Calculations on the gas-phase reaction MgClI → MgCl + I with a collision-limit estimate on PBE0-D3(BJ) (remark: not checked against measurements) yield a log10 of the upper-bound first-order rate constant (s⁻¹) in the high-pressure limit at 200 °C of -19.1, a log10 of the upper-bound first-order rate constant (s⁻¹) in the high-pressure limit at 300 °C of -13.0 and a log10 of the upper-bound first-order rate constant (s⁻¹) in the high-pressure limit at 400 °C of -8.6.

With a collision-limit estimate on PBE0-D3(BJ), we obtain for the gas-phase reaction BF3 → BF2 + F (remark: not checked against measurements) a log10 of the upper-bound first-order rate constant (s⁻¹) in the high-pressure limit at 200 °C of -58.4, a log10 of the upper-bound first-order rate constant (s⁻¹) in the high-pressure limit at 300 °C of -45.1 and a log10 of the upper-bound first-order rate constant (s⁻¹) in the high-pressure limit at 400 °C of -35.7.

With a collision-limit estimate on PBE0-D3(BJ), we obtain for the gas-phase reaction Sc(thd)3 → Sc(thd)2 + thd (thd: 2,2,6,6-tetramethyl-3,5-heptanedionato) (remark: not checked against measurements; the functionals disagree widely) a log10 of the upper-bound first-order rate constant (s⁻¹) in the high-pressure limit at 200 °C of -29.8, a log10 of the upper-bound first-order rate constant (s⁻¹) in the high-pressure limit at 300 °C of -20.8 and a log10 of the upper-bound first-order rate constant (s⁻¹) in the high-pressure limit at 400 °C of -14.4.

With a collision-limit estimate on ωB97M(2)//PBE0-D3(BJ), we obtain for the gas-phase reaction Rh(EtCp)(chd) → Rh(EtCp) + chd (chd: 1,3-cyclohexadiene) (remark: not checked against measurements) a log10 of the upper-bound first-order rate constant (s⁻¹) in the high-pressure limit at 200 °C of -20.4, a log10 of the upper-bound first-order rate constant (s⁻¹) in the high-pressure limit at 300 °C of -13.1 and a log10 of the upper-bound first-order rate constant (s⁻¹) in the high-pressure limit at 400 °C of -8.0.

Calculations on the gas-phase reaction NbF3 → NbF2 + F with a collision-limit estimate on CCSD(T)//PBE0-D3(BJ) (remark: not checked against measurements; a ground state's spin is unsure) yield a log10 of the upper-bound first-order rate constant (s⁻¹) in the high-pressure limit at 200 °C of -43.9, a log10 of the upper-bound first-order rate constant (s⁻¹) in the high-pressure limit at 300 °C of -33.4 and a log10 of the upper-bound first-order rate constant (s⁻¹) in the high-pressure limit at 400 °C of -26.0.

With a collision-limit estimate on r2SCAN-D4//PBE0-D3(BJ), we obtain for the gas-phase reaction AlH2(vinyl) → AlH2 + vinyl (remark: not checked against measurements) a log10 of the upper-bound first-order rate constant (s⁻¹) in the high-pressure limit at 200 °C of -20.6, a log10 of the upper-bound first-order rate constant (s⁻¹) in the high-pressure limit at 300 °C of -13.9 and a log10 of the upper-bound first-order rate constant (s⁻¹) in the high-pressure limit at 400 °C of -9.1.

With a collision-limit estimate on r2SCAN-D4//PBE0-D3(BJ), we obtain for the gas-phase reaction [Al(OMe)3]2 → 2 Al(OMe)3 (remark: not checked against measurements) a log10 of the upper-bound first-order rate constant (s⁻¹) in the high-pressure limit at 200 °C of -10.0, a log10 of the upper-bound first-order rate constant (s⁻¹) in the high-pressure limit at 300 °C of -4.9 and a log10 of the upper-bound first-order rate constant (s⁻¹) in the high-pressure limit at 400 °C of -1.3.

Calculations on the gas-phase reaction [ZnI2]2 → 2 ZnI2 with a collision-limit estimate on CCSD(T)//PBE0-D3(BJ) (remark: not checked against measurements) yield a log10 of the upper-bound first-order rate constant (s⁻¹) in the high-pressure limit at 200 °C of 7.9, a log10 of the upper-bound first-order rate constant (s⁻¹) in the high-pressure limit at 300 °C of 9.4 and a log10 of the upper-bound first-order rate constant (s⁻¹) in the high-pressure limit at 400 °C of 10.5.

With a collision-limit estimate on r2SCAN-D4//PBE0-D3(BJ), we obtain for the gas-phase reaction InCl2(acac) → InCl2 + acac (acac: acetylacetonato) (remark: not checked against measurements) a log10 of the upper-bound first-order rate constant (s⁻¹) in the high-pressure limit at 200 °C of -18.1, a log10 of the upper-bound first-order rate constant (s⁻¹) in the high-pressure limit at 300 °C of -11.3 and a log10 of the upper-bound first-order rate constant (s⁻¹) in the high-pressure limit at 400 °C of -6.5.

Calculations on the gas-phase reaction ScCl2(NHMe) → ScCl2 + NHMe with a collision-limit estimate on ωB97M(2)//PBE0-D3(BJ) (remark: not checked against measurements) yield a log10 of the upper-bound first-order rate constant (s⁻¹) in the high-pressure limit at 200 °C of -25.3, a log10 of the upper-bound first-order rate constant (s⁻¹) in the high-pressure limit at 300 °C of -17.6 and a log10 of the upper-bound first-order rate constant (s⁻¹) in the high-pressure limit at 400 °C of -12.3.

Calculations on the gas-phase reaction MgF → Mg + F with a collision-limit estimate on r2SCAN-D4//PBE0-D3(BJ) (remark: not checked against measurements) yield a log10 of the upper-bound first-order rate constant (s⁻¹) in the high-pressure limit at 200 °C of -36.0, a log10 of the upper-bound first-order rate constant (s⁻¹) in the high-pressure limit at 300 °C of -27.2 and a log10 of the upper-bound first-order rate constant (s⁻¹) in the high-pressure limit at 400 °C of -21.0.

With a collision-limit estimate on CCSD(T)//PBE0-D3(BJ), we obtain for the gas-phase reaction Ti(iPr)Cl3 → TiCl3 + iPr (remark: not checked against measurements) a log10 of the upper-bound first-order rate constant (s⁻¹) in the high-pressure limit at 200 °C of -4.4, a log10 of the upper-bound first-order rate constant (s⁻¹) in the high-pressure limit at 300 °C of -0.3 and a log10 of the upper-bound first-order rate constant (s⁻¹) in the high-pressure limit at 400 °C of 2.6.

Calculations on the gas-phase reaction MoO(NH2)4 → MoO(NH2)3 + NH2 with a collision-limit estimate on r2SCAN-D4//PBE0-D3(BJ) (remark: not checked against measurements) yield a log10 of the upper-bound first-order rate constant (s⁻¹) in the high-pressure limit at 200 °C of -4.2, a log10 of the upper-bound first-order rate constant (s⁻¹) in the high-pressure limit at 300 °C of 0.0 and a log10 of the upper-bound first-order rate constant (s⁻¹) in the high-pressure limit at 400 °C of 2.8.

Calculations on the gas-phase reaction Ta(NtBu)H3 → Ta(NtBu)H2 + H with a collision-limit estimate on r2SCAN-D4//PBE0-D3(BJ) (remark: not checked against measurements) yield a log10 of the upper-bound first-order rate constant (s⁻¹) in the high-pressure limit at 200 °C of -18.9, a log10 of the upper-bound first-order rate constant (s⁻¹) in the high-pressure limit at 300 °C of -12.6 and a log10 of the upper-bound first-order rate constant (s⁻¹) in the high-pressure limit at 400 °C of -8.1.

With a collision-limit estimate on ωB97M-V//PBE0-D3(BJ), we obtain for the gas-phase reaction TiCl4(OH2) → TiCl4 + H2O (remark: not checked against measurements) a log10 of the upper-bound first-order rate constant (s⁻¹) in the high-pressure limit at 200 °C of 12.9.

With a collision-limit estimate on ωB97M-V//PBE0-D3(BJ), we obtain for the gas-phase reaction Li(iPr-amd) → Li + iPr-amd (iPr-amd: N,N'-diisopropylacetamidinato) (remark: not checked against measurements) a log10 of the upper-bound first-order rate constant (s⁻¹) in the high-pressure limit at 200 °C of -24.4, a log10 of the upper-bound first-order rate constant (s⁻¹) in the high-pressure limit at 300 °C of -17.2 and a log10 of the upper-bound first-order rate constant (s⁻¹) in the high-pressure limit at 400 °C of -12.1.

Calculations on the gas-phase reaction Pb(NEt2)2 → Pb(NEt2) + NEt2 with a collision-limit estimate on ωB97M-V//PBE0-D3(BJ) (remark: not checked against measurements) yield a log10 of the upper-bound first-order rate constant (s⁻¹) in the high-pressure limit at 200 °C of 0.3, a log10 of the upper-bound first-order rate constant (s⁻¹) in the high-pressure limit at 300 °C of 3.8 and a log10 of the upper-bound first-order rate constant (s⁻¹) in the high-pressure limit at 400 °C of 6.2.

Calculations on the gas-phase reaction PtCl2(tmeda) → PtCl(tmeda) + Cl (tmeda: tetramethylethylenediamine) with a collision-limit estimate on PBE0-D3(BJ) (remark: not checked against measurements) yield a log10 of the upper-bound first-order rate constant (s⁻¹) in the high-pressure limit at 200 °C of -25.0, a log10 of the upper-bound first-order rate constant (s⁻¹) in the high-pressure limit at 300 °C of -17.5 and a log10 of the upper-bound first-order rate constant (s⁻¹) in the high-pressure limit at 400 °C of -12.2.

Calculations on the gas-phase reaction [AlMe2Et]2 → 2 AlMe2Et with a collision-limit estimate on PBE0-D3(BJ) (remark: not checked against measurements) yield a log10 of the upper-bound first-order rate constant (s⁻¹) in the high-pressure limit at 200 °C of 11.3.

With a collision-limit estimate on ωB97M-V//PBE0-D3(BJ), we obtain for the gas-phase reaction BMe2(dmae) → BMe2 + dmae (dmae: 2-dimethylaminoethoxo) (remark: not checked against measurements) a log10 of the upper-bound first-order rate constant (s⁻¹) in the high-pressure limit at 200 °C of -42.5, a log10 of the upper-bound first-order rate constant (s⁻¹) in the high-pressure limit at 300 °C of -31.2 and a log10 of the upper-bound first-order rate constant (s⁻¹) in the high-pressure limit at 400 °C of -23.4.

Calculations on the gas-phase reaction GaEtCl2 → GaEtCl + Cl with a collision-limit estimate on r2SCAN-D4//PBE0-D3(BJ) (remark: not checked against measurements) yield a log10 of the upper-bound first-order rate constant (s⁻¹) in the high-pressure limit at 200 °C of -28.7, a log10 of the upper-bound first-order rate constant (s⁻¹) in the high-pressure limit at 300 °C of -20.7 and a log10 of the upper-bound first-order rate constant (s⁻¹) in the high-pressure limit at 400 °C of -15.0.

Calculations on the gas-phase reaction Si(NMe2)3(OSiH3) → Si(NMe2)2(OSiH3) + NMe2 with a collision-limit estimate on CCSD(T)//PBE0-D3(BJ) (remark: not checked against measurements) yield a log10 of the upper-bound first-order rate constant (s⁻¹) in the high-pressure limit at 200 °C of -26.3, a log10 of the upper-bound first-order rate constant (s⁻¹) in the high-pressure limit at 300 °C of -18.2 and a log10 of the upper-bound first-order rate constant (s⁻¹) in the high-pressure limit at 400 °C of -12.5.

With a collision-limit estimate on PBE0-D3(BJ), we obtain for the gas-phase reaction NbO(OH)3 → NbO(OH)2 + OH (remark: not checked against measurements) a log10 of the upper-bound first-order rate constant (s⁻¹) in the high-pressure limit at 200 °C of -35.2, a log10 of the upper-bound first-order rate constant (s⁻¹) in the high-pressure limit at 300 °C of -25.8 and a log10 of the upper-bound first-order rate constant (s⁻¹) in the high-pressure limit at 400 °C of -19.3.

With a collision-limit estimate on r2SCAN-D4//PBE0-D3(BJ), we obtain for the gas-phase reaction Hf(NMe2)3(NEt2) → Hf(NMe2)2(NEt2) + NMe2 (remark: not checked against measurements) a log10 of the upper-bound first-order rate constant (s⁻¹) in the high-pressure limit at 200 °C of -20.3, a log10 of the upper-bound first-order rate constant (s⁻¹) in the high-pressure limit at 300 °C of -13.2 and a log10 of the upper-bound first-order rate constant (s⁻¹) in the high-pressure limit at 400 °C of -8.3.